First-principles data

crystal & symmetry & case & functional & remark & result \\
\hline
a 4-atom Mn cluster on a free monolayer of MoS2, with one top S in 16 missing & - & lowest form found, unreacted with the surface & rev-vdW-DF2 & the same calculation in r2SCAN+rVV10 missed its lab check; each separated part has a vacancy of its own & binding energy per atom against isolated adatoms (positive if bound) -0.81 eV; energy to split into adsorbed clusters of 2 and 2 atoms 0.29 eV \\
indium zinc oxide (amorphous, 5 In per 1 Zn) & - & O atom (neighbours In at 2.09 Å (which has 5 O), In at 2.11 Å (5 O), In at 2.35 Å (6 O), In at 2.39 Å (6 O)), melt-quench model no. 2, without defects, 1 eV smearing, energy calibration from the experimental ZnO peak position & r²SCAN with a full core hole & such values missed their lab check; a learned potential made the glass & onset of the O K-edge absorption (where the cross-section reaches 0.25 Mb) 531.72 eV; centroid of the O K-edge absorption (over 528 to 548 eV) 537.99 eV; peak energy of the O K-edge absorption (1st of 2 peaks) 533.4 eV; peak energy of the O K-edge absorption (2nd of 2 peaks) 536.3 eV \\
gaseous SiCl3(hfac) & - & name: trichloro(hexafluoroacetylacetonato)silane & G0W0@ωB97X-D3(BJ)//ωB97X-D3(BJ) & - & binding energy of occupied level 13 (counted from the highest, with levels of like energy grouped) 15.6 eV; binding energy of occupied level 14 (counted from the highest, with levels of like energy grouped) 15.6 eV; binding energy of occupied level 15 (counted from the highest, with levels of like energy grouped) 15.7 eV; binding energy of occupied level 16 (counted from the highest, with levels of like energy grouped) 16.3 eV; binding energy of occupied level 17 (counted from the highest, with levels of like energy grouped) 16.9 eV; binding energy of occupied level 18 (counted from the highest, with levels of like energy grouped) 17.3 eV \\
Al1 Ni1 & Pm$\bar{3}$m, #221 & off-center C_Ni paired with off-center O_Ni, CsCl-type, 108-site supercell, C–O separation 2.73 Å, lattice-site separation 2.86 Å, no shared host neighbors, C coordinated to 1 Ni and 4 Al, O to 4 Al & RPBE on rescaled r²SCAN geometries & not checked against measurements; the lone C has another site of nearly the same energy; may include binding to the vacancies beside the guests & binding energy (positive if they attract) 1.219 eV \\
an extra Sr atom in porous organosilicate glass (SiCOH) with two methyl groups to three Si & - & charge +2, mean over cells & r²SCAN+rVV10 on r²SCAN geometries & not checked against measurements; the glass is a bond-switching model & barrier to migrate 10 Å from its lowest site 1.38 eV \\
M-phase (P21/c) ZrO$_{2}$ ($\bar{1}$11) film with 6 layers of metal ions and vacuum on both sides & - & bare, doped with 1 N for O and 1 F for O per 44 Å² cell, dopants in the middle layers & r²SCAN+rVV10 & not checked against measurements & mean change on doping in the bond vectors of cation layer 1 (counted from the surface, mean of both faces) 0.03 Å; mean change on doping in the bond vectors of cation layer 2 (counted from the surface, mean of both faces) 0.04 Å; mean change on doping in the bond vectors of cation layer 3 (counted from the surface, mean of both faces) 0.07 Å \\
α-cristobalite SiO2(101) with 4.9 F per nm² & - & C atom (bonded to 3 H and N; one of 4 alike) of intact adsorbed SiMe2(NMe2)2, coverage 0.61 per nm² & r²SCAN ΔSCF on r²SCAN+rVV10 geometries & its lab check passed, but had no case like this & core-level C 1s binding energy (from the vacuum level of the adsorbate-free surface, calibrated to one measured line) 291.89 eV \\
aminated monoclinic HfO2(001), with 3.8 bridging NH2 and 3.8 bridging OH per nm² & - & F atom (bonded to Si, and to Hf of the surface) of intact adsorbed SiF4, coverage 0.95 per nm² & r²SCAN ΔSCF on r²SCAN+rVV10 geometries & not checked against measurements; the surface is metastable, as it has a lower form & core-level F 1s binding-energy shift (relative to F bonded to Si in gaseous SiF4) -4.59 eV; initial-state part of the F 1s shift (relative to F bonded to Si in gaseous SiF4) -2.20 eV; final-state (screening) part of the F 1s shift (relative to F bonded to Si in gaseous SiF4) -2.39 eV \\